RuRhCo (space group Pmm2) / PET-OMat-S (machine-learned potential) / V/N 13 A^3/atom
hexagonal NbMo2Co3 (space group P-6m2, No. 187) / DFT (PBEsol) / density of states within about 0.4 eV of the Fermi energy 1.150 states/eV per atom / DOS spin polarization near EF -10.92 % / maximum atom-resolved spin moment 0.589 μB